Computed values

- wurtzite GaN in P63mc, P on N's site next to interstitial F, charge 0, spin 1/2, about Cs symmetry, nucleus: Ga with 4 N at 1.96 to 2.01 Å and 1 F at 2.08 Å, 3.75 Å from the atom with the most spin, mean of 2 alike: DD-PBE0 on HSE06 geometries (remark: this charge is never the stable one; the isotropic part lacks core polarization) isotropic hf interaction constant a of ⁶⁹Ga -11.1 MHz, Ga-69 dipolar hyperfine constant A_dip (A∥ = A_iso + 2A_dip) 0.48 MHz